Calculated properties

r2SCAN run on CoNi2B (Cmcm) finished: μ0M = 0.64 T, P(EF) = -44 %
r²SCAN+U run on Fe1 Mn7 O48 P12 (#1) finished: μ0M = 0.13 T, P(EF) = 99 %